With r2SCAN meta-GGA, we obtain for ordered PdIn0.5Ga0.5 (P4/mmm, tetragonal) a unit-cell edge length a of 3.088 angstrom, a c lattice constant of 6.710 angstrom, a mass density of 10.31 g/cc, a mean nearest-neighbor separation of 2.695 angstrom and a separation of the closest pair of atoms of 2.632 angstrom.
Calculations on Sb substituting for Mo (8-fold site) in a sheet of MoSTe (1 in 12) with r2SCAN meta-GGA yield a unit-cell edge length a of 3.416 angstrom, a lattice constant b of 5.912 angstrom, a thickness between the outermost atoms of 3.705 angstrom, a mean dopant–neighbour distance over the 2 closest atoms of 2.541 angstrom and a per-atom area change ΔA/A0 of 3.329 %.
With HSE06 hybrid DFT, we obtain for Au substituting for Pd in PdTe2 (P-3m1) (1 in 9) a substitution energy of 1.22 eV.
With DFT (PBEsol), we obtain for a (110) slab of Ba2Zr3O8 (C2/m, monoclinic) (11.5 Å thick layer) an EA of 1.43 eV.
Calculations on Mg at the Zn position in Sr2Ag3Zn (Fmmm, orthorhombic) (1 out of 6) with HSE06 hybrid DFT yield a substitution energy of 0.26 eV.
Calculations on a neutral Zn-on-Cd antisite (site 2 of 3) in Cd3Zn5Se8 (Pmm2) (32-atom cell, from the pure elements) with PET-OMAD-S (machine-learned potential) yield an energy of formation of -0.23 eV.
With HSE06 hybrid DFT, we obtain for a (100) film of HfZrZn4 (about 8 Å thick ({11-20} on the underlying hexagonal axes), with Cd for the outermost Zn) a calculated band-gap energy of 0.00 eV.
Calculations on Hf2Nb16C15 (C2/m, monoclinic) (pair in the middle configuration) with HSE06 hybrid DFT (remark: doubtful: it includes the strain energy of another functional's geometry) yield a pair interaction energy (negative = attractive) of 0.034 eV.